Computed values

At the r2SCAN level, PuMg₂Ca₂N₄ in C2/m shows a m_e* (20° from [101]) of 0.36 m_e, an effective mass of electrons in the [10−1] direction of 0.96 m_e and an electron effective mass along b of 0.96 m_e.